Simulation summary

crystal, theory, remark, E_seg relative to the same defect in bulk CoSi₂ (negative = bound) [eV]
diffusion of the pair of substitutional Al and a vacancy on Si sites along the Σ5 (310)[001] symmetric tilt grain boundary in fluorite CoSi2, DFT-PBEsol, not checked against measurements, -1.89